Calculated properties

- AuNa3I2 (I4/mmm): HISS+SOC (remark: without LO-TO splitting) highest-frequency Γ mode without LO–TO splitting 148 1/cm
- Ca2PI (P-3m1): PET-OMat-S (machine-learned potential) G_Hill 11.85 GPa, VRH-averaged elastic modulus E 31.47 GPa, C11 65.29 GPa, C12 19.73 GPa, C13 8.17 GPa, C33 71.98 GPa
- ZnAu2SiS2Te2 (C2): DFT-PBEsol cell volume per atom 25.6 A^3/atom
- Mg4IrAuSn2 (P-6m2): DFT-HSE06 near-Fermi-level density of states (DOS, window half-width ≈ 0.2 eV) 0.200 states/eV per atom
- Hf2GeC (P4/mmm): RPA@r2SCAN (remark: doubtful: the cell and its end members may not have kept one structure) mixing enthalpy with respect to Fm-3m HfC and Fm-3m HfGe 455.7 meV/atom
- CsC2O2 (C2/m), -1.2% axial strain in the [010] direction: DFT-r2SCAN wavenumber of the lowest-lying optical phonon at the Brillouin zone centre (negative if imaginary) 56.38 1/cm, average ε_∞ 2.649, directionally averaged long-wavelength refractive index 1.628
- WC-type molybdenum monocarbide, -1% (0001) biaxial strain: DFT-HSE06 (remark: without LO-TO splitting) highest-frequency Γ mode without LO–TO splitting 640 1/cm
- BaPbGe2O6 (Fm-3m): MACE-MPA-0 (machine-learned potential) bulk modulus 159 GPa
- RhIrRuW (F222): DFT-r2SCAN cell volume per atom 14.2 A^3/atom
- BaSrAl2Ga2O8 (P-3), -0.5% biaxial strain in the (0001) plane: DFT-HSE06 calculated electronic band gap 5.44 eV
- AgCu2AsO4 (I-42m): DFT-r2SCAN (remark: without LO-TO splitting) highest-frequency Γ mode without LO–TO splitting 728 1/cm
- AlGa2As3 (C222_1): AM05 hole effective mass (harmonic mean over directions) 0.135 m0
- AlLiNa2I4 (I4/mmm): DFT-HSE06 calculated minimum direct band gap 1.682 eV
- RhZnScO4 (Imma), +1.5% (100) biaxial strain: r2SCAN+D3(BJ) (remark: without LO-TO splitting) highest-frequency Γ mode without LO–TO splitting 647 1/cm
- CuMo3Ti4 (Pmmm): HISS near-Fermi-level density of states (DOS, window half-width ≈ 0.2 eV) 0.803 states/eV per atom
- ZnCdOS (P4/nmm): MACE-MPA-0 (machine-learned potential) wavenumber of the lowest-lying optical phonon at the Brillouin zone centre (negative if imaginary) 42.00 1/cm